Computed values

compound & space group & theory & result \\
\hline
In2Al4P3Sb3 & P3m1 & PET-OMAD-S (machine-learned potential) & second-order elastic constant C$_{44}$ 24.40 GPa; ν$_H$ 0.292; Vickers hardness predicted by an empirical model 4.264 GPa; longitudinal wave speed c$_L$ in a polycrystal 4.787 km/s; transverse acoustic velocity v$_T$ in polycrystalline form 2.593 km/s; Debye temperature from elastic wave velocities 290.0 K \\
chalcopyrite ZnSiSb$_2$ & - & PET-MAD-S 1.6 (machine-learned potential) & second-order elastic constant C$_{44}$ 39.80 GPa; maximum zone-centre phonon frequency ω$_{max}$ of the modelled cell 340.1 cm⁻¹; ν$_H$ 0.267; longitudinal wave speed c$_L$ in a polycrystal 4.350 km/s; transverse acoustic velocity v$_T$ in polycrystalline form 2.454 km/s; Debye temperature from elastic wave velocities 269.4 K \\
BiLi$_2$Na & R3m & DFT-PBEsol & second-order elastic constant C$_{44}$ 6.07 GPa; ν$_H$ 0.198; longitudinal wave speed c$_L$ in a polycrystal 2.853 km/s; transverse acoustic velocity v$_T$ in polycrystalline form 1.750 km/s; Debye temperature from elastic wave velocities 195.2 K \\
HgScAu2Si2 & P-6m2 & PET-OMAD-S (machine-learned potential) & second-order elastic constant C$_{44}$ 26.80 GPa; ν$_H$ 0.336; longitudinal wave speed c$_L$ in a polycrystal 3.760 km/s; transverse acoustic velocity v$_T$ in polycrystalline form 1.869 km/s; Debye temperature from elastic wave velocities 239.1 K \\